{"formula": "O₂ adsorbed on a freestanding MoS₂ monolayer with one S vacancy per 16 top-layer S sites", "case": "not dissociated, surface concentration 0.72E14 cm-2", "xc": "RPBE-D3//r2SCAN+rVV10", "remark": "not checked against measurements", "adsorption energy, negative when adsorption is favourable [eV]": -1.57}
{"formula": "CH₃NCH₂ on (010)-oriented ScSi with a mixed Sc/Si terminating layer (crystal axes chosen so that c < a < b)", "xc": "r2SCAN+rVV10//rev-vdW-DF2", "remark": "the same calculation in rev-vdW-DF2 missed its lab check; the program warned about an electronic state", "surface binding energy of the adsorbate, E_b (negative if bound) [eV]": -1.85, "formation energy (gas-phase references: CH₄, NH₃, H₂) [eV]": 1.64}